Rh₄NiPt₃Ge₄ (space group P4̄3m, cubic) / r2SCAN meta-GGA / bulk modulus B 198 GPa
Pd₈SbP₂ (space group C2/m, monoclinic) / PET-OMAD-S (machine-learned potential) / bulk modulus B 166 GPa
SrCa₂Mg₂Ga₂ (space group R3̄m, rhombohedral) / PET-OMat-S (machine-learned potential) / bulk modulus B 28 GPa
Zr₄C₃O (space group Cmmm, orthorhombic) / BEEF-vdW / bulk modulus B 215 GPa
ordered GaP₀.₂As₀.₈ (space group I4̄m2, tetragonal) / DFT (PBEsol) / bulk modulus B 72 GPa
Pb2CdSnTe4 (space group P2/m) / DFT-LDA / bulk modulus B 51 GPa
SrMg₅In₆ (space group Cmmm, orthorhombic) / DFT (PBEsol) / bulk modulus B 40 GPa
Y6AsN2S2 (space group C2/m) / DFT (PBEsol) / bulk modulus B 101 GPa
NiCu₃Al₆ (space group P3m1, trigonal) / PET-OMat-S (machine-learned potential) / bulk modulus B 112 GPa
HfZr₂Ga₂ (space group P4/mbm, tetragonal) / DFT (PBEsol) / bulk modulus B 126 GPa
Y₂Co₃Ge (space group P6₃/mmc, hexagonal) / DFT (PBEsol) / bulk modulus B 138 GPa
AgIn₃Sb₂Te₂ (space group P4̄m2, tetragonal) / SevenNet-l3i5 (machine-learned potential) / bulk modulus B 37 GPa